gallium zinc oxide (amorphous, 5 Ga per 1 Zn), O atom (bonded to 2 Ga and 1 Zn at 1.80 to 2.15 Å), defect-free, melt-quenched sample 6
functional: r2SCAN meta-GGA
remark: such values missed their lab check; a learned potential made the glass
oxygen-17 quadrupolar coupling C_Q: 5.72 MHz
asymmetry parameter η of the electric field gradient tensor: 0.68

the reaction SiH4* → SiH3* + H* on Ni/Si-terminated NiSi(111) precovered with 0.6 iPr-dad per nm², 1.54 nm² cell, iPr-dad: 1,4-diisopropyl-1,4-diazabutadiene
functional: harmonic transition-state theory on r2SCAN+rVV10//rev-vdW-DF2
remark: the same calculation in rev-vdW-DF2 missed its lab check on clean surfaces' barriers
decadic logarithm of the forward rate coefficient in s⁻¹ at 200 °C: 11.2
decadic logarithm of the forward rate coefficient in s⁻¹ at 300 °C: 11.0
decadic logarithm of the forward rate coefficient in s⁻¹ at 400 °C: 10.9
base-10 logarithm of the per-site reverse rate constant in s⁻¹ at 300 °C and unit coverages: -0.5
base-10 logarithm of the reaction probability per incident gas molecule at 300 °C, if not blocked by the layer: -0.4

SiHCl3 adsorbed on Si-terminated MnP-type RhSi(011) (axes b < a < c) precovered with 3.8 CH2CHCH2 per nm², 1.58 nm² cell
functional: rev-vdW-DF2
remark: the layer has a lower arrangement that the search missed
r_max(Cl–Si), adsorbate-internal bonds: 2.05 Å
Si–H bond distance in the adsorbate: 1.48 Å

h-boron nitride (P63/mmc, no. 194), B-site C neighboring B-site Mg, at the measured lattice, charge +1, spin 1/2, about C1 symmetry, nucleus: B with 3 N at 1.43 to 1.46 Å, 1.43 Å from the atom with the most spin
functional: DD-PBE0 on HSE06 geometries
a_iso(¹¹B): -9.02 MHz
¹¹B anisotropic hyperfine constant b (A∥ = a + 2b): 5.31 MHz
¹¹B nuclear quadrupole coupling eQV_zz/h: 3.64 MHz
spin density integrated over the atom's Voronoi cell: 0.009 electrons

bare TiO2(101) in the anatase structure, reaction SiH3(NiPr2) → SiH3* + NiPr2* (dissociative adsorption), computational cell spanning 1.16 nm^2
functional: r2SCAN+rVV10
remark: not checked against measurements
reactant adsorption energy (negative if bound): -0.90 eV
reaction energy ΔE (separated reactants → product): -1.05 eV
ΔE_rxn relative to the separated reactants, best site found: -1.14 eV

2×1-reconstructed Si(001) with unrebonded SB steps, otherwise H-terminated, reaction Si3H8(g) → SiH(SiH3)2* + H* (dissociative adsorption) at two neighbouring atoms of a step's edge (bare Si and bare Si), 4.73 nm² simulation cell
functional: RPBE//r2SCAN+rVV10
remark: r2SCAN+rVV10 missed its lab check on barriers; a spin crossing wasn't calculated; its electronic state is in doubt
activation energy with respect to the adsorbed reactant: 0.24 eV
E_TS relative to separated reactants: 0.73 eV
ΔE‡_rev (referenced to an intermediate): 2.13 eV
E_a,overall (largest energy increase from any state to a later one): 0.73 eV

gaseous Zr(OMe)4(SMe2)⁺, doublet, cation of: (dimethyl sulfide)tetramethoxozirconium
functional: ωB97X-D3(BJ)
ZPE correction: 6.670 eV

Mg_Ir at the Σ3 (111)[1-10] STGB in CsCl-type IrAl, 1 solute atom per 0.62 nm²
functional: RPBE
remark: not checked against measurements
energy of the solute at its most stable segregation site minus that on a substitutional site in bulk IrAl: -0.81 eV